First-principles data

When PbCu2O2 (space group C2/c) (temperature: 900, bands: hse06, carriers: electrons, doping: 19) is calculated with AMSET without the carriers' screening of phonons (r²SCAN's bands fitted to HSE06's, with spin-orbit coupling), the n-type carrier mobility at 900 K computed with AMSET is 13 cm²/(V s), the AMSET electron mobility along the second-best axis at 900 K is 12 cm²/(V s), the relative contribution of polar optical phonons to electron scattering in the pure crystal at 900 K is 99 %, the 1/τ_POP (electrons, pure crystal, 900 K) is 292.2 per ps, the μ_e (n = 10¹⁹ cm⁻³, 900 K, AMSET) is 12 cm²/(V s) and the σ (AMSET, n_e = 10¹⁹ cm⁻³, T = 900 K) is 19 S/cm.